DFT results

We ran harmonic transition-state theory on RPBE//rev-vdW-DF2 on SiH2Cl2* dissociation into SiH2Cl* and Cl* on Si-terminated Mo3Si(110) with 5.9 preadsorbed I atoms per nm² (1.35 nm² cell) (remark: the saddle has no imaginary mode on a rigid slab; the layer rearranges into a higher form than its reference, and a lower one may exist; DFT didn't follow the whole path) and found that its log10 of the backward rate constant in s⁻¹ (300 °C, per site at unit coverages) is 7.9.

When Ta2N (P-3m1) is calculated with DFT-r2SCAN (remark: not checked against measurements), the bulk ballistic conductance per area at 300 K (along [10-10]) is 0.706 ×10¹⁵ S/m².

When nitrogen substituting for oxygen near the interface of amorphous Al2O3 on amorphous InGa3Zn2O8 (2.5 Å into the amorphous InGa3Zn2O8 from interface 1, at a site bonded to 2 Ga + 2 Zn) is calculated with TASK (remark: one site in one model; includes a wider rearrangement of the stack; not converged with the cell's size; an unsure charge correction; the same calculation in HSE06 missed its lab check), the transition level above valence band of amorphous InGa3Zn2O8 (+5/-1) is 1.25 eV.

We ran DFT-r2SCAN on a free-standing 1.03 nm diameter [2-1-10] nanowire of Ti (P63/mmc) (14 atoms per repeat) (remark: magnetic here, unlike the bulk, perhaps spuriously) and found that its mean change in bond length on relaxing from the ideal cut is -1.9 % and its largest distance between nuclei across the wire is 9.5 Å.

We ran ωB97M-V/SMD//B3LYP-D4 on the aqueous cleavage of the Si-B bond of SiH2(OH)-BH3⁻ (a cluster model of boron-doped silicon) by water (helped by NH3) (3 further explicit waters, etchant at 1 mol/L, direct path with no adduct) (remark: this method missed its lab check) and found that its Gibbs energy barrier at 25 °C (largest rise from the reactants or any minimum reached first) is 148.9 kJ/mol, its log10 of the Eyring rate per bond in s⁻¹ (25 °C, 1 mol/L of etchant) is -13.3 and its log10 of the second-order Eyring rate constant per bond in L mol⁻¹ s⁻¹ (25 °C, dilute limit) is -13.3.

When a shorted metal-ferroelectric-metal structure of Pca2_1 HfO2(001) with W(110) as top and bottom electrodes (8 cation planes thick, bcc W strained to fit the film, abrupt single-domain model, polarization counted from cubic fluorite, with 1/2 N added for each outermost cation at its top interface) is calculated with LDA on r2SCAN+rVV10 geometries (remark: not checked against measurements; such voltages were far off in lab checks, mostly with the wrong sign), the built-in voltage (top electron barrier minus bottom, at zero displacement field) is -0.08 V.

When an Ir_{Si} center in HfSiO4 (I4_1/amd) is calculated with DD-RSH-CAM, the distance from the Ir atom to its nearest neighbour, O (charge -5) is 1.95 Å and the displacement of the Ir atom from the lattice site (charge -5) is 0.77 Å.

When an H atom (neighbours Zn at 1.71 Å (which has 3 O), Zn at 1.74 Å (3 O), Zn at 2.03 Å (3 O); nearest O at 2.66 and 2.83 Å) at an O vacancy holding two H (charge +2; as one H on metal and a hydroxyl; the missing O was bonded to 4 Zn; nearest metals Zn at 1.9 Å, Zn at 1.9 Å, Zn at 2.0 Å, Zn at 2.0 Å and Ga at 3.6 Å) in a-In–Ga–Zn–O with cation ratio In:Ga:Zn = 5:1:6 is calculated with LAK on r2SCAN geometries (remark: such values missed their lab check, which had only other elements; a learned potential made the glass; the sign means little, as η is near 1), the quadrupole coupling C_Q of ²H is 0.041 MHz and the field-gradient asymmetry η is 0.96.